kermesite (antimony oxysulfide) (space group P1̄, triclinic), temp. 300 K
functional: r2SCAN+rVV10
frequency below which phonons contribute 50% of κ_L in 100 nm grains: 44 cm⁻¹
frequency below which phonons contribute 90% of κ_L in 100 nm grains: 365 cm⁻¹

KPrSiSe₄ (space group P2₁, monoclinic), temp. 600 K
functional: r2SCAN+rVV10
frequency below which phonons contribute 50% of κ_L in 100 nm grains: 29 cm⁻¹
frequency below which phonons contribute 90% of κ_L in 100 nm grains: 137 cm⁻¹

orthorhombic Ni₄B₃, temp. 600 K
functional: r²SCAN
frequency below which phonons contribute 50% of κ_L in 100 nm grains: 95 cm⁻¹
frequency below which phonons contribute 90% of κ_L in 100 nm grains: 218 cm⁻¹

YCoB₂ (space group Pnma, orthorhombic), temp. 300 K
functional: r²SCAN
frequency below which phonons contribute 50% of κ_L in 100 nm grains: 120 cm⁻¹
frequency below which phonons contribute 90% of κ_L in 100 nm grains: 180 cm⁻¹

BaMgSi (space group Pnma, orthorhombic), temp. 300 K
functional: r²SCAN
frequency below which phonons contribute 50% of κ_L in 100 nm grains: 51 cm⁻¹
frequency below which phonons contribute 90% of κ_L in 100 nm grains: 173 cm⁻¹

B6As (space group R-3m), at 300 K
functional: r²SCAN
frequency below which phonons contribute 50% of κ_L in 100 nm grains: 203 cm⁻¹
frequency below which phonons contribute 90% of κ_L in 100 nm grains: 423 cm⁻¹

strontium metavanadate (space group Pnma, orthorhombic), temp. 300 K
functional: r²SCAN
frequency below which phonons contribute 50% of κ_L in 100 nm grains: 86 cm⁻¹
frequency below which phonons contribute 90% of κ_L in 100 nm grains: 508 cm⁻¹

Ru₂Ge₃ (space group Pbcn, orthorhombic), temp. 300 K
functional: r²SCAN
frequency below which phonons contribute 50% of κ_L in 100 nm grains: 68 cm⁻¹
frequency below which phonons contribute 90% of κ_L in 100 nm grains: 196 cm⁻¹

ordered ZnSnSb₀.₅P₁.₅ (space group C2, monoclinic), temp. 600 K
functional: r2SCAN+rVV10
frequency below which phonons contribute 50% of κ_L in 100 nm grains: 54 cm⁻¹
frequency below which phonons contribute 90% of κ_L in 100 nm grains: 115 cm⁻¹

orthorhombic Ca₃Mn₂O₇ (space group Cmc2₁, orthorhombic), temp. 600 K
functional: r2SCAN+U
frequency below which phonons contribute 50% of κ_L in 100 nm grains: 85 cm⁻¹
frequency below which phonons contribute 90% of κ_L in 100 nm grains: 413 cm⁻¹

As₂SeS₂ (space group P2₁/c, monoclinic), temp. 300 K
functional: r2SCAN+rVV10
frequency below which phonons contribute 50% of κ_L in 100 nm grains: 37 cm⁻¹
frequency below which phonons contribute 90% of κ_L in 100 nm grains: 142 cm⁻¹

Ba₃Sc₂WO₉ (space group P3̄m1, trigonal), temp. 600 K
functional: r²SCAN
frequency below which phonons contribute 50% of κ_L in 100 nm grains: 81 cm⁻¹
frequency below which phonons contribute 90% of κ_L in 100 nm grains: 331 cm⁻¹

CoFeGe₂O₆ (space group C2/c, monoclinic), temp. 300 K
functional: r2SCAN+U
frequency below which phonons contribute 50% of κ_L in 100 nm grains: 86 cm⁻¹
frequency below which phonons contribute 90% of κ_L in 100 nm grains: 226 cm⁻¹

OsPS (space group P2₁/c, monoclinic), temp. 600 K
functional: r²SCAN
frequency below which phonons contribute 50% of κ_L in 100 nm grains: 111 cm⁻¹
frequency below which phonons contribute 90% of κ_L in 100 nm grains: 199 cm⁻¹

YSnF₇ (space group P2₁/c, monoclinic), temp. 300 K
functional: r²SCAN
frequency below which phonons contribute 50% of κ_L in 100 nm grains: 50 cm⁻¹
frequency below which phonons contribute 90% of κ_L in 100 nm grains: 202 cm⁻¹

double perovskite La₂MnTiO₆, temp. 300 K
functional: r2SCAN+U
frequency below which phonons contribute 50% of κ_L in 100 nm grains: 64 cm⁻¹
frequency below which phonons contribute 90% of κ_L in 100 nm grains: 219 cm⁻¹

HfH2S (space group R3m), at 600 K
functional: r²SCAN
frequency below which phonons contribute 50% of κ_L in 100 nm grains: 105 cm⁻¹
frequency below which phonons contribute 90% of κ_L in 100 nm grains: 184 cm⁻¹

Sr₂FeAl₃O₈ (space group P2₁, monoclinic), temp. 300 K
functional: r2SCAN+U
frequency below which phonons contribute 50% of κ_L in 100 nm grains: 57 cm⁻¹
frequency below which phonons contribute 90% of κ_L in 100 nm grains: 285 cm⁻¹

CoAuO₂ (space group P6₃/mmc, hexagonal), temp. 300 K
functional: r2SCAN+U
frequency below which phonons contribute 50% of κ_L in 100 nm grains: 186 cm⁻¹
frequency below which phonons contribute 90% of κ_L in 100 nm grains: 340 cm⁻¹

La₃MnGaSe₇ (space group P6₃, hexagonal), temp. 600 K
functional: r2SCAN+rVV10
frequency below which phonons contribute 50% of κ_L in 100 nm grains: 31 cm⁻¹
frequency below which phonons contribute 90% of κ_L in 100 nm grains: 86 cm⁻¹

SnW₂O₈ (space group P2/c, monoclinic), temp. 300 K
functional: r²SCAN
frequency below which phonons contribute 50% of κ_L in 100 nm grains: 68 cm⁻¹
frequency below which phonons contribute 90% of κ_L in 100 nm grains: 229 cm⁻¹

Ca₃Co(CN)₃ (space group P6₃/m, hexagonal), temp. 300 K
functional: r²SCAN
frequency below which phonons contribute 50% of κ_L in 100 nm grains: 71 cm⁻¹
frequency below which phonons contribute 90% of κ_L in 100 nm grains: 199 cm⁻¹

YPS4 (space group P-1), at 300 K
functional: r2SCAN+rVV10
frequency below which phonons contribute 50% of κ_L in 100 nm grains: 44 cm⁻¹
frequency below which phonons contribute 90% of κ_L in 100 nm grains: 163 cm⁻¹

Fe(PO₄)F (space group C2/c, monoclinic), temp. 300 K
functional: r2SCAN+U
frequency below which phonons contribute 50% of κ_L in 100 nm grains: 82 cm⁻¹
frequency below which phonons contribute 90% of κ_L in 100 nm grains: 281 cm⁻¹